Computed values

## HfNi2Ge (space group P63/mmc)
DFT-PBEsol results
remark: without LO-TO splitting
highest phonon wavenumber at q = 0 (without LO–TO splitting): 263 1/cm

## Ni$_2$CuIn$_4$ (space group I4/mmm, no. 139)
hybrid DFT (HSE06) results
remark: without LO-TO splitting
highest phonon wavenumber at q = 0 (without LO–TO splitting): 207 1/cm

## SrCaPtZn (space group F-43m)
PET-MAD-S 1.6 (machine-learned potential) results
remark: without LO-TO splitting
highest phonon wavenumber at q = 0 (without LO–TO splitting): 182 1/cm

## LaYHgZn (space group F$\bar{4}$3m, no. 216)
PBEsol+SOC results
remark: without LO-TO splitting
highest phonon wavenumber at q = 0 (without LO–TO splitting): 130 1/cm

## Ba$_3$FeBi$_2$O$_9$ (space group P$\bar{3}$m1, no. 164), at 6 GPa
DFT (r2SCAN) results
remark: without LO-TO splitting
highest phonon wavenumber at q = 0 (without LO–TO splitting): 607 1/cm

## Hf$_2$GaSb$_3$ (space group P$\bar{4}$m2, no. 115), at 4.5 GPa
hybrid DFT (HSE06) results
remark: without LO-TO splitting
highest phonon wavenumber at q = 0 (without LO–TO splitting): 216 1/cm

## PtTeF2 (space group P21/m)
rVV10 results
remark: without LO-TO splitting
highest phonon wavenumber at q = 0 (without LO–TO splitting): 355 1/cm

## BaYSe$_2$F (space group P4/mmm, no. 123)
BEEF-vdW results
remark: without LO-TO splitting
highest phonon wavenumber at q = 0 (without LO–TO splitting): 391 1/cm

## SnSi$_5$C$_6$ (space group P31m, no. 157)
DFT-PBEsol results
remark: without LO-TO splitting
highest phonon wavenumber at q = 0 (without LO–TO splitting): 861 1/cm

## Mg$_4$IrCu (space group I422, no. 97)
PET-OMat-S (machine-learned potential) results
remark: without LO-TO splitting
highest phonon wavenumber at q = 0 (without LO–TO splitting): 290 1/cm

## Ge$_2$Sn$_4$SiC (space group Amm2, no. 38)
HISS results
remark: without LO-TO splitting
highest phonon wavenumber at q = 0 (without LO–TO splitting): 538 1/cm

## Mg$_3$Pd$_2$Cu (space group P4/mmm, no. 123)
DFT-PBEsol results
remark: without LO-TO splitting
highest phonon wavenumber at q = 0 (without LO–TO splitting): 288 1/cm

## B$_3$N$_2$P (space group Imm2, no. 44), +3.6% biaxial strain in the (100) plane
MACE-MPA-0 (machine-learned potential) results
remark: doubtful: it relaxed to a cell whose proportions differ from the given one's by over 8%; without LO-TO splitting
highest phonon wavenumber at q = 0 (without LO–TO splitting): 710 1/cm

## hexagonal Al$_4$SiC$_4$
DFT (r2SCAN) results
remark: without LO-TO splitting
highest phonon wavenumber at q = 0 (without LO–TO splitting): 914 1/cm

## Ga$_5$Al$_2$As$_4$Sb$_3$ (space group R3m, no. 160), -1.5% biaxial strain in the (10-10) plane, other dimensions held
SevenNet-0 (machine-learned potential) results
remark: without LO-TO splitting
highest phonon wavenumber at q = 0 (without LO–TO splitting): 338 1/cm

## AgSr$_2$Br$_5$ (space group C2/c, no. 15)
DFT (r2SCAN) results
remark: without LO-TO splitting
highest phonon wavenumber at q = 0 (without LO–TO splitting): 147 1/cm